Simulation summary

| formula | symmetry | functional | result |
|---|---|---|---|
| MgBeSi₂P₄ | I4̄, no. 82 | HSE | ion-clamped dielectric constant 7.99; refraction index 2.83; double refraction 0.040; optical reflectivity at photon energies below Eg 0.228; electronic polarizability volume 25.1 Å³ per formula unit |
| hafnium selenide Hf₃Se₂ | I4/mmm, no. 139 | r²SCAN | energy of the highest-frequency phonon mode 26 meV |